Calculations on orthorhombic Al<sub>3</sub>BP<sub>3</sub>As in Pmm2 (-0.5% isotropic strain within the (001) plane) with r2SCAN yield a lattice constant a of 3.689 Å, a lattice constant b of 7.477 Å, a lattice constant c of 5.358 Å, a density of 2.917 g/cm³, a mean distance to the nearest neighbour of 2.206 Å and a shortest distance from B to its first shell of neighbours of 2.012 Å.

Calculations on cubic MgBe<sub>3</sub>Se<sub>4</sub> in P-43m with LDA yield a hole mass (harmonic mean over directions) of 0.425 m_e, a shear modulus (Hill average) of 35.91 GPa, a Young's modulus (Hill average) of 92.64 GPa, a highest zone-centre vibration of the computed cell of 549.4 cm⁻¹, an energy of mixing from MgSe and BeSe in the F-43m structure of 73.66 meV/atom and a Poisson's ratio (Hill average) of 0.290.

With r2SCAN, we obtain for orthorhombic BaSrBiInS<sub>5</sub> in Cmc2<sub>1</sub> a volume of 26.6 Å³/atom.

With LDA, we obtain for tetragonal AgBiOSe in P4/nmm a bulk modulus of 89 GPa.

With HSE06, we obtain for rhombohedral Mg<sub>2</sub>Cd<sub>5</sub>STe<sub>6</sub> in R3m a computed smallest direct gap of 1.283 eV.

Calculations on cubic Lu<sub>2</sub>CuAu in Fm-3m with HSE06 yield a formation energy of -0.59 eV/atom.

With SevenNet-l3i5+D3(BJ) (machine-learned potential), we obtain for hexagonal LiSrBi in P6<sub>3</sub>/mmc a lowest optical phonon at the zone centre (negative if imaginary) of -30.20 cm⁻¹.

Calculations on BeCdZn2Se4 in R3m with MS-PBEl yield a hole mass (harmonic mean over directions) of 0.384 m_e.

Calculations on monoclinic La<sub>2</sub>Rh<sub>2</sub>Ag in P2/m with vdW-DF (remark: doubtful: it includes the strain energy of another functional's geometry) yield a formation energy of -0.63 eV/atom.

Calculations on rhombohedral ordered Sr<sub>2</sub>PBr<sub>0.5</sub>I<sub>0.5</sub> in R-3m with PBEsol yield a volume of 32.0 Å³/atom.

Calculations on monoclinic Bi<sub>2</sub>ScO<sub>4</sub>F in C2/m with r2SCAN yield a mean distance from the Sc site to its 6 nearest neighbours of 2.161 Å.

Calculations on orthorhombic Ru<sub>3</sub>Zn<sub>2</sub>Si in Cmmm with SevenNet-l3i5 (machine-learned potential) yield a shear modulus (Hill average) of 52.66 GPa, a Young's modulus (Hill average) of 145.0 GPa, a Poisson's ratio (Hill average) of 0.377, a longitudinal speed of sound in a polycrystal of 5.335 km/s, a transverse speed of sound in a polycrystal of 2.373 km/s and an elastic Debye temperature of 333.4 K.